DFT results

Si2ON2 (space group Cmc21), Rh substituting for Si (Rh_Si), with the pure elements as reservoirs by r2SCAN with HSE06 band edges (remark: not converged with the cell's size; not checked against measurements) => formation energy (E_F = E_g/2) 7.81 eV, stable charge state q at midgap E_F -1 e
F⁻-mediated splitting of Sn(OH)3-OSn(OH)3 (SnO2 model cluster) at its Sn–O bond under aqueous conditions, 2 further explicit waters, etchant at 1 mol/L, a path on which the metal first binds the new group by LC-ωPBE-D3(BJ)/SMD//B3LYP-D4 (remark: this method missed its lab check; the metal has fewer neighbors than in many solids, so may react far more easily than its film; the metal may hold too few waters; ωB97M-V's barriers on metals are below measured ones; forms with a further bridge, which can be much lower, were left out) => ΔG‡ at 25 °C (maximum rise in G from the reactants or any prior minimum) 43.5 kJ/mol, log₁₀(k_TST/s⁻¹) per bond (25 °C, [etchant] = 1 M) 5.2
rutile-type TiO2 with 1 substitutional Mg on the Ti sublattice and 1 vacancy on the O sublattice per 8-formula-unit cell, lowest arrangement found, (001) film at 0% biaxial strain, space group Cm, the ideal rutile cell's axes a ≤ b, single domain at 0 K and fixed strain by DFT (LDA) (remark: the same calculation in r2SCAN+rVV10 missed its lab check; the cell is polar, so this may be a frozen ferroelectric's response; undoped rutile TiO2 comes out much too soft) => lowest principal static dielectric constant 60.8, median eigenvalue of the static permittivity tensor ε_s 62.5, maximum static dielectric eigenvalue ε_max 88.2
bare Mo(110), H2 adsorbed on a full inhibitor layer of 1,3-dimethylimidazol-2-ylidene (bound by IMe → C5H7N2* + ½ H2; 2.6 per nm²), 1.54 nm² cell by rev-vdW-DF2//r2SCAN+rVV10 (remark: r2SCAN+rVV10 missed its lab check on layers' densities and losses) => adsorption energy of the intact molecule, negative when bound -0.09 eV